Computed values

r2SCAN+rVV10 predicts that AcPaS4 (P4/mmm, No. 123) (at 300 kelvin) has an ω at 50% κ_ph accumulation (100 nm grains) of 63 cm-1 and an ω at 90% κ_ph accumulation (100 nm grains) of 211 cm-1.

r2SCAN gives Li2SiF6 (P321) a square of the largest thickness-shear coupling factor k of 0.5 %, a maximum e_31,f of a clamped film of 0.16 C m⁻² and an energy harvesting figure of merit in the optimum orientation of 0.48 GPa.

r2SCAN+rVV10 predicts that Pt2Se3 (R-3m, No. 166) has a V/N of 20.2 Å3/atom.

HSE06 gives CaHf2WO8 (Cmmm, No. 65) an optical dielectric constant of 4.37, a refr. index of 2.09, a linear birefringence of 0.081, a below-bandgap Fresnel reflectance of 0.124 and an electronic dipole polarizability of 19.1 Å³ per formula unit.

r2SCAN+SOC gives electrons in Cd2Ge2AsP3 (C2) a maximum power factor divided by relaxation time at 300 K of 10 ×10¹⁰ W/(m K² s), a maximum power factor divided by relaxation time at 600 K of 37 ×10¹⁰ W/(m K² s) and a maximum power factor divided by relaxation time at 900 K of 69 ×10¹⁰ W/(m K² s).

r2SCAN predicts that BaY2Ge3O10 (P2_1/m, No. 11) (at 300 kelvin) has an ω at 50% κ_ph accumulation (100 nm grains) of 59 cm-1 and an ω at 90% κ_ph accumulation (100 nm grains) of 231 cm-1.

r2SCAN gives YZnSbO (P4/nmm, No. 129) (at 600 kelvin) a median mean free path of heat-carrying phonons of 2.4 nm, a median v_g of heat-carrying phonons of 2.4 km/s and a median relaxation time of heat-carrying phonons of 1.2 ps.

r2SCAN gives NaGaSi2O6 (C2/c) (at 600 K) a single-grain lattice thermal conductivity κ_l (a axis, 100 nm grain) of 2.5 W/(m·K), an intragranular κ_lat along the b axis (grain size 100 nm) of 2.6 W/(m·K) and a c-axis lattice thermal conductivity of a single 100 nm grain of 4.5 W/(m·K).